DFT results

## HfO₂ (#29), Al_Hf–N_O complex, charge +1, spin 1/2, on the O site with 3 Hf at a mean 2.10 Å, about C1 symmetry, nucleus: Hf with 6 O at 2.03 to 2.20 Å and 1 N at 2.34 Å, 2.34 Å from the atom with the most spin
r2SCAN on HSE06 geometries results
remark: the electron may be partly the host's own; the isotropic part lacks core polarization
isotropic hyperfine coupling constant of ¹⁷⁷Hf: -17.0 MHz
axial part (A∥ − A_iso)/2 of the ¹⁷⁷Hf hyperfine tensor: -0.66 MHz